Computed values

Task: estimate the MACE-MPA-0 (machine-learned potential) result for TiSiO₄ (#109) (+1.5% equibiaxial strain in (100)).
Answer: strain energy E_s 8.020 meV per atom and average of the two in-plane principal stresses (tension taken as positive) 8.899 GPa

Task: estimate the PET-MAD-S 1.6 (machine-learned potential) result for In₅P₄As (#160) (+4.5% shear deformation between [0001] and [1-100]).
Answer: strain energy E_s 4.045 meV per atom and τ 1.104 GPa

Task: estimate the MACE-MPA-0 (machine-learned potential) result for a sheet of Ti2S3Se (+2% uniaxial strain along a shortest lattice vector, other dimensions held).
Answer: strain energy E_s 3.242 meV per atom and uniaxial membrane stress (negative in compression) 1.551 N/m

Q: What does GFN1-xTB (tight binding) give for Mo2S3Se (P3m1) (+3% uniaxial strain along [1-100], other dimensions held) (remark: doubtful: it relaxed to a cell whose proportions differ from the given one's by over 8%)?
A: The strain energy E_s is 6.890 meV per atom and the uniaxial stress σ (positive in tension) is 3.857 GPa.

Q: What does DFT (PBEsol) give for LiNbO₃ (#12) (-1.6% uniaxial deformation along [010])?
A: The strain energy E_s is 1.551 meV per atom and the uniaxial stress σ (positive in tension) is -2.414 GPa.

Q: What does DFT (PBEsol) give for Pb₂SSe (#129) (-0.75% equibiaxial strain in (001))?
A: The strain energy E_s is 1.491 meV per atom and the average of the two in-plane principal stresses (tension taken as positive) is -1.153 GPa.

Q: What does MACE-MPA-0+D3(BJ) (machine-learned potential) give for AlN (#216) (-1% equibiaxial strain in (111))?
A: The strain energy E_s is 3.302 meV per atom and the average of the two in-plane principal stresses (tension taken as positive) is -5.118 GPa.

Q: What does hybrid DFT (HSE06) give for half-Heusler TiPtGe (F-43m) (+1% biaxial strain in the (111) plane, other dimensions held) (remark: doubtful: it includes the strain energy of another functional's geometry)?
A: The strain energy E_s is 2.514 meV per atom.

Q: What does DFT (PBEsol) give for GaAl (#166) (-3% equibiaxial strain in (10-10)) (remark: doubtful)?
A: The strain energy E_s is 5.670 meV per atom.

Task: estimate the DFT (PBE) result for cubic BaTiO3 (Pm-3m) (+2% biaxial strain in the (001) plane).
Answer: strain energy E_s 9.160 meV per atom and average of the two in-plane principal stresses (tension taken as positive) 5.522 GPa

Q: What does PET-OMat-S (machine-learned potential) give for In₂AlSbAs₂ (#119) (-3% equibiaxial strain in (001))?
A: The strain energy E_s is 11.79 meV per atom and the average of the two in-plane principal stresses (tension taken as positive) is -2.182 GPa.

Task: estimate the DFT (r2SCAN) result for a two-dimensional (2D) nanosheet of GaSe (in-plane strain: -1.2%, biaxial).
Answer: strain energy E_s 3.187 meV per atom and mean in-plane 2D stress (positive = tensile) -1.297 N/m

Q: What does MACE-MPA-0 (machine-learned potential) give for chalcopyrite CuGaSe₂ (+1% equibiaxial strain in (001))?
A: The strain energy E_s is 0.958 meV per atom and the average of the two in-plane principal stresses (tension taken as positive) is 0.670 GPa.

Task: estimate the DFT-LDA result for Ca₃GeS (#74) (-4.5% strain along [010], no Poisson relaxation).
Answer: strain energy E_s 12.52 meV per atom and uniaxial stress σ (positive in tension) -3.508 GPa

Task: estimate the PET-OMat-S (machine-learned potential) result for ScTaO₄ (#119) (-3% uniaxial deformation along [100]).
Answer: strain energy E_s 11.41 meV per atom and uniaxial stress σ (positive in tension) -8.894 GPa

Q: What does DFT (PBEsol) give for InGaAl₄N₆ (#8) (-2.25% uniaxial deformation along [010])?
A: The strain energy E_s is 5.241 meV per atom and the uniaxial stress σ (positive in tension) is -6.516 GPa.